Calculated properties

| Compound | Space group | System | Functional | Remark | Result | experiment |
|---|---|---|---|---|---|---|
| CoAl4 | #87 | - | optB88-vdW | - | density of states N(E) averaged over approximately EF ± 0.2 eV 0.465 states/eV per atom | - |
| CSi3 | R3m | (11-20) surface, 6.7 Å film | GGA-PBEsol | - | surface energy 1.13 J/m2 | - |
| SnGeO4 | P-421m | (001) surface, 12.2 Å film | r²SCAN | doubtful: it includes the strain energy of another functional's geometry | surface energy 2.60 J/m2 | - |
| ordered Sb2Se1.5Te1.5 | #10 | sheet, thickness of 2 layers | LDA | - | ionization potential 5.01 eV | - |
| ordered Hf6AsS9.5Se1.5 | #146 | intermediate pair | r²SCAN+D3(BJ) | - | unit-cell edge length a 12.64 Å; c-axis lattice parameter 17.60 Å; shortest As–As distance 5.884 Å | - |
| α-Al2O3 (0001) | - | 8.7 Å thick film | GGA-PBE | - | conduction band minimum below the vacuum level 1.76 eV | Al2O3 (phase not stated): electron affinity 1.92 eV |
| IrTe2 | #164 | - | PBE+D3(BJ) | - | unit-cell edge length a 3.938 Å; c-axis lattice parameter 5.292 Å | a = 3.93 Å (CdI2 type) |
| GaAlO3 | #1 | neutral antisite gallium on the aluminum sublattice (6-fold site), 30 atoms per supercell, pure elements as reference | SevenNet-l3i5 (machine-learned potential) | - | defect formation energy 2.93 eV | - |
| Ta3Ga | #223 | - | GGA-PBE | - | density of states N(E) averaged over approximately EF ± 0.4 eV 1.193 states/eV per atom | - |
| NaAgCl2 | P4/mmm | (110) surface, 8.3 Å film | GGA-PBEsol | - | conduction band minimum below the vacuum level 3.69 eV | - |
| InTeI | #14 | - | HSE06@PBE | - | theoretical lowest direct band-gap energy E_dir 1.812 eV | - |
| tetragonal BaO2 (001) | #139 | 10.4 Å thick film | HSE06@PBE | - | theoretical lowest direct band-gap energy E_dir 4.121 eV | - |